Calculated properties

Task: estimate the r2SCAN + Kubo-Greenwood on PBEsol geometries result for randomly placed Sb atoms on Ir sites in Ir (Fm-3m) (2.9 per 100 lattice sites, atoms at rest, averaged over directions).
Answer: ρ_res 13.2 μΩ-cm and specific residual resistivity of the defects ρ_0/c 4.6 μΩ cm per % of sites